compound & system & theory & remark & Rh 3d5/2 binding energy (referenced to the Fermi level, calibrated to one measured line) [eV] & Rh 3d5/2 relative binding energy (substrate line set to zero) [eV] & initial-state term of ΔE_B(Rh 3d5/2) relative to the substrate line [eV] & Rh 3d5/2 core-level shift from the substrate line (final-state part only) [eV] \\
\hline
adsorbate-free Rh (111) facet & surface Rh atom (bonded to 9 Rh, and to N and Hf of the adsorbate; 0.2 Å above the adsorbate-free surface's top heavy atom; one of 2 alike) beside the adsorbed product of the step Hf(NMe2)4 → Hf(NMe2)3* + NMe2*, at a coverage of 1.01/nm² & r2SCAN ΔSCF on r2SCAN+rVV10 geometries & its lab check passed, but had no case like this; the product may have lower forms & 307.15 & -0.07 & -0.24 & 0.17 \\